otherwise H-covered 4H-SiC(000-1) with bilayer steps, reaction CH3* + H* → CH4(g) (recombinative desorption) at two neighbouring atoms of a step's edge (Si-CH3 and Si-H), 2.62 nm² cell / transition-state theory on RPBE//r2SCAN+rVV10 (remark: r2SCAN+rVV10 missed its lab check on barriers; a spin crossing wasn't calculated; a state with two lone dangling bonds may have a lower, spin-polarized form) / log10 of the rate constant of crossing the barrier in s⁻¹ (1100 °C): 1.8 / log10 of the rate constant of crossing the barrier in s⁻¹ (1350 °C): 3.6 / log10 of the rate constant of crossing the barrier in s⁻¹ (1600 °C): 4.9
bare Si(100) with tilted surface dimers in a p(2×2) arrangement, etch step COF2(g) → COF (on 2 Si) + F (on 1 Si) (COF2 breaking its C-F bond), periodic surface cell, 1.18 nm² in area / transition-state theory on HSE06-D3(BJ)//r2SCAN+rVV10 (remark: not checked against measurements) / log10 of the rate constant of crossing the barrier in s⁻¹ (from the adsorbed state, 25 °C): 3.6 / log10 of the rate constant of crossing the barrier in s⁻¹ (from the adsorbed state, 250 °C): 7.4 / log10 of the rate constant of crossing the barrier in s⁻¹ (from the adsorbed state, 600 °C): 9.4